Formula & Space group & Case & Theory & Remark & Average nearest-neighbor outward relaxation at the defect site [Å] & Greatest distance moved by any host atom [Å] \\
\hline
Sr2Au4AgSn3 & P-4m2 & neutral Au vacancy (site 1 of 3), 30-atom cell & r2SCAN meta-GGA & - & -0.073 & 0.156 \\
Al6PAs5 & P-4m2 & neutral Al vacancy (site 1 of 3), 48-atom cell & DFT (PBEsol) & doubtful: the cells may differ in a second way, such as a distortion that only some of them made, so their differences needn't come from the stated change & -0.100 & 0.183 \\
Ti2Sn3S10 & P-3m1 & neutral S antisite on the Sn site (SSn) (site 2 of 2), simulation box of 45 atoms & r2SCAN+D3(BJ) & - & -0.103 & 0.106 \\
Ca5AuZn4 & P4/mmm & neutral Zn vacancy (site 1 of 2), 40-atom cell & r2SCAN meta-GGA & - & 0.023 & 0.086 \\
La5Y3Sb8 & R-3m & neutral La vacancy (VLa) (site 3 of 3), simulation box of 32 atoms & r2SCAN meta-GGA & - & 0.040 & 0.071 \\
ZrWTi3C5 & R3m & neutral C vacancy (VC) (site 1 of 5), simulation box of 40 atoms & r2SCAN meta-GGA & - & 0.090 & 0.108 \\
TaW4N5 & P-6m2 & neutral W vacancy (VW) (site 1 of 2), simulation box of 40 atoms & r2SCAN meta-GGA & - & 0.035 & 0.187 \\
CrAu3 & I4/mmm & neutral Au vacancy (VAu) (site 2 of 3), simulation box of 32 atoms & DFT (PBEsol) & - & -0.043 & 0.093 \\
NbMoCo4 & R-3m & neutral Co antisite on the Nb site (CoNb), simulation box of 36 atoms & DFT (PBEsol) & - & -0.048 & 0.233 \\
CoSO4 & Pnma & neutral O vacancy (1-fold site), 48-atom cell & r2SCAN meta-GGA & not the ground state & -0.079 & 0.241 \\
MgMnRh2 & P4/mmm & neutral Rh-on-Mg antisite, 32-atom cell & DFT (PBEsol) & - & -0.009 & 0.012 \\
SrAg2Te2 & I4/mmm & neutral Ag antisite on the Sr site (AgSr), simulation box of 25 atoms & r2SCAN meta-GGA & - & -0.026 & 0.137 \\
YHf5N6 & C2/m & neutral N vacancy (VN) (site 1 of 2), simulation box of 36 atoms & r2SCAN meta-GGA & - & 0.024 & 0.057 \\
Hf6NiTe2 & P31m & neutral Hf vacancy (VHf) (11-fold site), simulation box of 27 atoms & r2SCAN meta-GGA & - & -0.048 & 0.096 \\
Ba3Zr2TiO9 & P-3m1 & neutral O vacancy (VO) (next to 2 Zr), simulation box of 30 atoms & r2SCAN meta-GGA & - & 0.103 & 0.104 \\
Hf2NiSi2 & P4/mbm & neutral Ni antisite on the Si site (NiSi), simulation box of 30 atoms & r2SCAN meta-GGA & - & -0.014 & 0.095 \\